{"formula": "4H-SiC", "case": "Mg–Ga defect pair (Mg_Si–Ga_Si), 4H polytype, charge -1, spin 1, on the hexagonal site of Si and the quasi-cubic site of Si, about C1 symmetry, nucleus: Ga with 4 C at 1.98 to 1.99 Å, part of the defect, 1.98 Å from the atom with the most spin", "xc": "DD-PBE0 on HSE06 geometries", "remark": "the ground state is unsure", "quadrupole coupling eQVzz/h of ⁶⁹Ga [MHz]": 7.42, "net spin on the atom (in its Voronoi cell) [electrons]": 0.005}
{"formula": "clean (11̄02) face of Al₂O₃ in the alpha phase", "case": "N atom (bonded to 2 C, and to Al of the surface) of intact adsorbed pyridine, adsorption density 0.82 nm⁻²", "xc": "HSE06 ΔSCF on r2SCAN+rVV10 geometries", "core-level N 1s binding energy (from the vacuum level of the adsorbate-free surface, calibrated to one measured line) [eV]": 405.63}
{"formula": "C_Se in the top Se plane paired with the nearest-site C_Se in the bottom plane of free-standing ML 2H-WSe₂", "xc": "rev-vdW-DF2", "remark": "a lower bound, as the guest's own compounds aren't counted; not checked against measurements", "formation energy when neutral (W-rich, with C from graphite) [eV]": 4.24, "formation energy when neutral (Se-rich, with C from graphite) [eV]": 5.72}
{"formula": "adatom of vanadium on free-standing monolayer 2H-MoS2", "xc": "hybrid DFT (HSE06)", "remark": "such sites, shapes and spins missed their lab check", "net spin moment (charge +2) [μB]": 3, "distance from the V atom to its nearest neighbour, S (charge +2) [Å]": 2.41, "height of the V atom above the sheet's outer atomic plane (charge +2) [Å]": 1.55, "Bader charge of the V atom (charge +2) [e]": 1.36, "net spin moment (charge +1) [μB]": 4, "distance from the V atom to its nearest neighbour, S (charge +1) [Å]": 2.39}
{"formula": "encounter complex for gas-phase conversion of NiHCl and AlH₃ into NiH₂ and AlH₂Cl by ligand exchange", "case": "triplet spin state", "xc": "PBE0-D3(BJ)//ωB97X-D3(BJ)", "remark": "not checked against measurements", "enthalpy at 298 K relative to the separated reactants [kJ/mol]": -174.7}
{"formula": "GaN", "case": "Be–Zn defect pair (Beᵢ–Zn_Ga), lowest-energy configuration for each charge state", "xc": "DFT (r2SCAN)", "remark": "not checked against measurements", "relaxation volume (charge +1, Fermi level at the valence band top) [Å³]": 6.8, "relaxation volume (charge +1, Fermi level at the conduction band bottom) [Å³]": 12.5, "slope of the formation energy with tensile biaxial strain in the (001) plane (charge +1, Fermi level at the valence band top) [meV/%]": -91, "slope of the formation energy with tensile strain under uniaxial stress along [100] (charge +1, Fermi level at the valence band top, minimum over orientations) [meV/%]": -33, "slope of the formation energy with tensile strain under uniaxial stress along [100] (charge +1, Fermi level at the valence band top, maximum over orientations) [meV/%]": -25}
{"formula": "monoclinic HfO₂", "case": "La–C defect pair (La_Hf–C_O), net charge +2, electron spin 1/2, host O site with 3 bonds to Hf averaging 2.08 Å, symmetry close to C1", "xc": "hybrid DFT (HSE06)", "net spin on all the C atoms [electrons]": 0.62, "net spin on all the Hf atoms [electrons]": 0.08, "net spin on all the La atoms [electrons]": 0.01, "net spin on all the O atoms [electrons]": 0.28}
{"formula": "reaction ScCp2Cl(g) + 2 [AlI3]2(g) + 7 H2(g) → Al3Sc(s) + AlCl(g) + 2 CpH(g) + 12 HI(g)", "xc": "CCSD(T) with measured sublimation enthalpies and rev-vdW-DF2's formation energy of the solid", "reaction enthalpy at 298 K [eV]": 16.67}
{"formula": "α-cristobalite SiO2(101) with 4.9 single silanols per nm²", "case": "F atom (in a molecule with no bond to the surface; bonded to Br; accepting 2 H bonds from O; one of 2 alike) of intact adsorbed BrF3, coverage 0.61 per nm²", "xc": "PBEsol ΔSCF on r2SCAN+rVV10 geometries", "remark": "not checked against measurements", "core-level F 1s binding-energy shift (relative to F bonded to Br in gaseous BrF3, F-Br 1.83 Å) [eV]": -1.24}
{"formula": "Mo", "sg": "Im3̄m, no. 229", "case": "periodically ordered alloy containing 1 Pt_Mo per 16 Mo lattice sites, neutral Mo₁₅Pt supercell, space group Pm-3m, uniaxial tension along [100], transverse stresses relaxed", "xc": "DFT (r2SCAN)", "distance between the Mo-Mo neighbours that the load stretches most (at 11.2% tensile strain) [Å]": 3.631, "distance between the Mo-Mo neighbours that the load stretches most (at 12.5% tensile strain) [Å]": 3.682, "distance between the Mo-Mo neighbours that the load stretches most (at 15% tensile strain) [Å]": 3.781}
{"formula": "gas-phase protolysis Cu(iPr-amd) + (CH3)2NNH2 → Cu(CH3N(CH3)NH) + HiPr-amd", "case": "HiPr-amd: N,N'-diisopropylacetamidine, iPr-amd: N,N'-diisopropylacetamidinate", "xc": "transition-state theory with Eckart tunneling on r2SCAN-D4//ωB97X-D3(BJ)", "remark": "the same calculation in ωB97M-V missed its lab check on rates; in ωB97M-V at 300 °C it's limited by the products' separation, so only an upper bound; overstated, as the saddle lies below the reactants", "log10 of the rate constant in cm³ molecule⁻¹ s⁻¹ (100 °C, high-pressure limit)": -11.9, "log10 of the rate constant in cm³ molecule⁻¹ s⁻¹ (200 °C, high-pressure limit)": -11.2, "log10 of the rate constant in cm³ molecule⁻¹ s⁻¹ (300 °C, high-pressure limit)": -10.7, "log10 of the rate constant in cm³ molecule⁻¹ s⁻¹ (400 °C, high-pressure limit)": -10.4}
{"formula": "near-interface V_O–H complex for SiO₂ on polar-face 4H-SiC", "case": "in a-SiO₂ 5.0 Å from interface 1, the Si-face 4H-SiC(0001)/a-SiO₂ interface", "xc": "HISS", "remark": "one site in one model; the passivant doesn't stay bonded at the defect; its depth differs with its charge; not checked against measurements", "binding energy (positive if bound) relative to a free H atom (charge +2 before and after) [eV]": 1.60}
{"formula": "bixbyite In₂O₃", "case": "O–Hf defect pair (Oᵢ–Hf_In), charge 0, spin 1/2, on the In site with 6 O at a mean 2.19 Å, about C1 symmetry, nucleus: In with 6 O at 2.09 to 2.22 Å, 3.8 Å from the atom with the most spin", "xc": "r2SCAN on HSE06 geometries", "remark": "this charge is never the stable one", "quadrupole coupling eQVzz/h of ¹¹⁵In [MHz]": 138, "net spin on the atom (in its Voronoi cell) [electrons]": 0.001}
{"formula": "RhCl(CO)* → Rh(CO)* + Cl* on Rh(100)", "xc": "harmonic transition-state theory on RPBE//rev-vdW-DF2", "log10 of the forward rate constant in s⁻¹ (200 °C)": 8.7, "log10 of the forward rate constant in s⁻¹ (300 °C)": 9.3, "log10 of the forward rate constant in s⁻¹ (400 °C)": 9.7, "log10 of the backward rate constant in s⁻¹ (300 °C, per site at unit coverages)": 11.4}
{"formula": "amorphous indium zinc oxide with an atomic In:Zn ratio of 1:3", "case": "Zn atom (bonded to 3 O; to 4 O without the defect; 2.89 Å from the defect) at an O vacancy with one H 3.9 Å away (charge -1; as H on metal; the missing O was bonded to 1 In and 3 Zn; the metals nearest to the vacant site are Zn at 1.5 Å, Zn at 1.7 Å, Zn at 1.8 Å, Zn at 2.6 Å and Zn at 2.9 Å)", "xc": "LAK on r2SCAN geometries", "remark": "such values missed their lab check; a learned potential made the glass; metals trap two of the electrons, and in HSE06 such forms are almost never as stable as charge +1", "quadrupole coupling C_Q of ⁶⁷Zn [MHz]": 46.7}
{"formula": "Ti₂CN", "sg": "I4₁/amd, no. 141", "case": "vacancy-assisted Zr migration, ordered-alloy cell, substitutional defect at Ti as a complex with a Ti monovacancy", "xc": "DFT (r2SCAN)", "remark": "not checked against measurements", "solute-vacancy binding energy (positive if they attract) [eV]": 0.15}
{"formula": "amorphous In-Ga-Zn oxide (In:Ga:Zn = 2:3:1)", "case": "O atom (of a hydroxyl; neighbours Ga at 1.87 Å (which has 4 O), In at 2.19 Å (6 O); H at 0.989 Å; 0.99 Å from the defect) at interstitial H (charge -1; as a hydroxyl; nearest metals Ga at 2.5 Å, In at 2.7 Å, In at 2.8 Å, In at 3.0 Å and Ga at 3.0 Å)", "xc": "DFT (r2SCAN)", "remark": "not checked against measurements; a learned potential made the glass; it may ionize in a larger cell; metals trap two of the electrons, and in HSE06 such forms are almost never as stable as charge +1; without the cell's charged background, about 0.2 eV higher per unit of positive charge; with the core hole its sign may differ", "initial-state O 1s binding-energy shift (relative to its element's mean in the defect-free film) [eV]": 0.04, "initial-state O 1s binding-energy shift (relative to the same atom without the defect) [eV]": 0.65}
{"formula": "reaction Ru(Me-amd)2* → Ru(Me-amd)* + Me-amd* on Al/Ru-terminated RuAl(110)", "case": "Me-amd: N,N'-dimethylacetamidinate", "xc": "harmonic transition-state theory on r2SCAN+rVV10//rev-vdW-DF2", "remark": "the same calculation in rev-vdW-DF2 missed its lab check on barriers; the barrier may be far too high, as the path may not begin at the reactant's lowest pose; the slab's lower magnetic state isn't used", "log10 of the forward rate constant in s⁻¹ (200 °C)": -6.6, "log10 of the forward rate constant in s⁻¹ (300 °C)": -3.0, "log10 of the forward rate constant in s⁻¹ (400 °C)": -0.5, "log10 of the backward rate constant in s⁻¹ (300 °C, per site at unit coverages)": -1.5}
{"formula": "AlN", "case": "Zr–Sc defect pair (Zr_Al–Sc_Al), charge 0, spin 1/2, about C1 symmetry, nucleus: Al with 4 N at 1.84 to 1.91 Å, 5.35 Å from the atom with the most spin", "xc": "hybrid DFT (HSE06)", "remark": "the isotropic part lacks core polarization", "principal ²⁷Al hyperfine value (smallest in size) [MHz]": 14.3, "principal ²⁷Al hyperfine value (middle in size) [MHz]": 14.7, "principal ²⁷Al hyperfine value (largest in size) [MHz]": 16.7}
{"formula": "InP", "case": "N–Mg defect pair (N_P–Mg_In), charge -1, C3v symmetry, atom: the defect's Mg, with 1 N and 3 P as neighbours", "xc": "DFT (r2SCAN)", "single-atom (Einstein) wavenumber (stiffest axis, with all other atoms held) [cm-1]": 291, "single-atom (Einstein) wavenumber (middle axis, with all other atoms held) [cm-1]": 246, "single-atom (Einstein) wavenumber (softest axis, with all other atoms held) [cm-1]": 244}
{"formula": "Ga₂O₃ with an amorphous structure", "case": "O atom (bonded to 3 Ga at 1.83 to 2.00 Å), pristine, quenched model 8", "xc": "LAK on r2SCAN geometries", "remark": "such values missed their lab check; a learned potential made the glass", "quadrupole coupling C_Q of ¹⁷O [MHz]": 4.98}
{"formula": "(B, Ta) co-doped anatase TiO₂ (1 B_Ti + 1 Ta_Ti in 16 f.u.)", "case": "relaxed to zero stress, lowest-energy configuration sampled, SG P1, axes as in ideal anatase, a ≤ b", "xc": "PBEsol on r2SCAN+rVV10 geometries", "remark": "not checked against measurements", "mean Born effective charge of B along a [e]": 2.98, "mean Born effective charge of B along b [e]": 2.27, "mean Born effective charge of B along c [e]": 2.88, "mean Born effective charge of O along a [e]": -3.03, "mean Born effective charge of O along b [e]": -3.12, "mean Born effective charge of O along c [e]": -2.74}
{"formula": "a bilayer of WSSe (S-W-Se from the bottom) on WSSe (Se-W-S from the bottom) in AbA BcB stacking", "case": "under a vertical pressure of 1 GPa, sites lettered from the bottom, anions in capitals", "xc": "rev-vdW-DF2", "remark": "not checked against measurements", "electrostatic potential step (vacuum above minus below) [mV]": -89.8, "interlayer shear mode of rigid layers [cm-1]": 19.3, "interlayer breathing mode of rigid layers [cm-1]": 33.3, "splitting of the top two valence bands at K [meV]": 97, "mean electrostatic potential at the upper layer's atoms minus the lower's [mV]": -88.7}
{"formula": "Re on Ta's site in amorphous Ir45Ta55", "case": "mean over sites", "xc": "RPBE on r2SCAN geometries", "remark": "not checked against measurements; a learned potential made the glass; only 2 sites gave a value", "substitution energy (against bulk Re and bulk Ta) [eV]": -0.01}
{"formula": "MgO", "case": "Sc–B defect pair (Sc_Mg–B_Mg), charge +1, spin 1/2, about Cs symmetry, nucleus: O with 4 Mg at 1.98 to 2.12 Å and 1 Sc at 2.04 Å, 2.76 Å from the atom with the most spin, mean of 2 alike", "xc": "PBEsol on HSE06 geometries", "isotropic ¹⁷O hyperfine coupling a [MHz]": -46.7, "axial ¹⁷O hyperfine coupling b (A∥ = a + 2b) [MHz]": -4.42, "quadrupole coupling eQVzz/h of ¹⁷O [MHz]": 1.25, "net spin on the atom (in its Voronoi cell) [electrons]": 0.043}
{"formula": "(Y, Nb):HfO₂, antipolar orthorhombic Pbca, Y/(all cations) = 6.25%, Nb/(all cations) = 6.25%", "case": "lattice-matched to the polar phase's (001) plane under -2% biaxial strain, own minimum-energy orientation, cation disorder from a single Hf₂₈Y₂Nb₂O₆₄ SQS", "xc": "DFT (r2SCAN)", "remark": "not checked against measurements", "shortest edge of the pseudocubic cell [Å]": 4.942, "middle edge of the pseudocubic cell [Å]": 5.152, "longest edge of the pseudocubic cell [Å]": 5.242}
{"formula": "reaction TaH3(NH3)Cp2* → TaH2(NH3)Cp2* + H* on N-terminated ε-TaN(10-11)", "xc": "RPBE//rev-vdW-DF2", "remark": "an adsorbate's ring lies on the surface, and has nearly left its metal; a lower path, on which other bonds change too, may exist", "activation barrier from the adsorbed reactant [eV]": 0.37}
{"formula": "an extra Ge atom in amorphous SiOCN with 11% H", "case": "charge 0, mean over cells' lowest sites", "xc": "DD-PBE0 on r2SCAN geometries", "remark": "not checked against measurements; the glass is a bond-switching model", "solution energy (against a free Ge atom) [eV]": -2.16}
{"formula": "GaAs", "case": "As-site Sn (Sn_As), charge 0, spin 1/2, about C1 symmetry, nucleus: Ga with 3 As at 2.45 to 2.46 Å and 1 Sn at 2.54 Å, 2.54 Å from the atom with the most spin", "xc": "r2SCAN on HSE06 geometries", "remark": "probably depends on the cell's size; sensitive to the k-mesh", "net spin on the atom (in its Voronoi cell) [electrons]": 0.000}
{"formula": "SiH₃CH₃* splitting into CH₃* and SiH₃* on the (111) facet of C54-TiSi₂, Si-terminated, with 10.3 Cl per nm² preadsorbed", "case": "1.36 nm² of surface per periodic cell", "xc": "r2SCAN+rVV10//rev-vdW-DF2", "remark": "the same calculation in rev-vdW-DF2 missed its lab check on clean surfaces' barriers; the surface itself rearranges; the layer rearranges into a lower form than its reference; the layer has a lower arrangement that the search missed; the barrier may be too high, as the path starts above the reactants' lowest state; counts from the reactant's rearranged layer; the top may be too high, as its layer is in a higher form than the reactant's; may include a further rebuilding of the surface", "activation barrier from the adsorbed reactant [eV]": 2.97}
{"formula": "amorphous oxide with a metal composition of In:Ga:Zn = 1:4:1", "case": "O atom (of a hydroxyl; neighbours Ga at 2.08 Å (which has 5 O), In at 2.18 Å (5 O), In at 2.38 Å (6 O); H at 0.989 Å; 0.99 Å from the defect) at interstitial H (charge +1; as a hydroxyl; nearest metals Ga at 2.4 Å, Zn at 2.5 Å, In at 2.6 Å, In at 2.8 Å and Zn at 3.4 Å)", "xc": "HSE06 on r2SCAN geometries", "remark": "such values missed their lab check; a learned potential made the glass", "quadrupole coupling C_Q of ¹⁷O [MHz]": -5.17, "field-gradient asymmetry η": 0.41}
{"formula": "H_O-doped rutile-type GeO₂ (P42/mnm) at 2.08% O-site occupancy (1.5×10^21 cm^-3)", "case": "non-SOC calculation, ordered array of neutral impurities, host at its undoped r2SCAN lattice constants", "xc": "DFT (r2SCAN)", "remark": "the same calculation in HSE06 missed its lab check; the Fermi level is uncertain", "Fermi level above the valence band edge [eV]": 3.589, "rise of the absorption edge [eV]": 1.372}